DFT (PBEsol) run on WRuCuAl5 [P4/mmm] finished: mass density = 7.158 g/cm3, ⟨dNN⟩ = 2.615 Å, unit-cell parameter a = 3.793 Å, length of lattice vector c = 7.796 Å, mean distance d_avg of the 12 nearest atoms from the Ru site = 2.623 Å
DFT (PBEsol) run on tetragonal Rh₃Ag [P4/mmm] (remark: doubtful) finished: mass density = 12.11 g/cm3
DFT (PBEsol) run on D022 NbAl₃ [I4/mmm] finished: mass density = 4.609 g/cm3, ⟨dNN⟩ = 2.704 Å, unit-cell parameter a = 3.824 Å, length of lattice vector c = 8.568 Å, mean distance d_avg of the 12 nearest atoms from the Nb site = 2.815 Å; vs lab value: a = 3.844, c = 8.605 Å (D022); NbAl3 (DO22, I4/mmm): density = 4.5 g/cm³ (approximate)
DFT (PBEsol) run on cubic NiRu₂Al [F-43m] finished: mass density = 9.316 g/cm3, ⟨dNN⟩ = 2.554 Å, unit-cell parameter a = 5.898 Å, mean distance d_avg of the 8 nearest atoms from the Ru site = 2.554 Å